Calculated properties

## Mn₄Co₈Al₂SnSi (C2/m)
MACE-MPA-0 (machine-learned potential) results
formation energy: -0.33 eV per atom

## Cd₂Hg₃STe₄(010) (Cm), d_slab = 4.5 Å
optPBE-vdW results
calculated band gap: 1.44 eV

## vanadium (Im3̄m), point defect Pt_V, 3.12% Pt doping
LDA results
density of states within about 0.4 eV of the Fermi level: 1.388 states/eV per atom

## La₂Pd₂Au₃(001) (C2/m), d_slab = 13.4 Å
SOGGA results
density of states within about 0.2 eV of the Fermi level: 0.553 states/eV per atom

## Cr₃W₄CN₆ (P3m1), vanadium on the W site (site 3 of 4), 25% V doping
PBEsol+DMFT results
largest lasting moment of a d shell in the paramagnet: 1.665 μB
largest instantaneous moment of a d shell: 2.513 μB

## Ca₃Ag₂Zn₂P₄ (P3̄m1), point defect V_Zn⁰, 33-site supercell
HSE06 results
density of states within about 0.4 eV of the Fermi level: 0.196 states/eV per atom

## ScAuO₃ (Cmmm), point defect Sc_Au⁰ (site 1 of 2), 30-site supercell
HSE06 results
calculated widest gap near the Fermi level: 2.891 eV
calculated gap between filled and empty levels: 2.891 eV

## AuCu₄ (I4/m)
PET-OMat-S (machine-learned potential) results
remark: without LO-TO splitting
highest zone-center phonon: 201 cm⁻¹

## ScFeAl₂(110) (P4/mmm), d_slab = 6.2 Å
r2SCAN results
work function: 3.73 eV

## tetragonal double perovskite strontium zinc tungstate(100), d_slab = 5.5 Å
HSE12s results
ionization energy: 6.18 eV

## KB₂SbO₆ (R3̄), point defect Ti_Sb, substituted fraction x = 1/4
rMS-RPBEl results
remark: doubtful: it includes the strain energy of another functional's geometry
substitution energy: -2.88 eV

## V₄Pd₅(001) (I4/mmm), d_slab = 5.5 Å
PBEsol results
work function: 4.59 eV